Si at the Σ11 STGB (boundary plane (113), tilt axis [1-10]) in fcc Ir, solute coverage 1.17 atoms/nm² by DFT-PBEsol (remark: the same calculation in r2SCAN missed its lab check) => minimum segregation energy over all sites, relative to the most stable bulk Ir site (negative if bound) -0.54 eV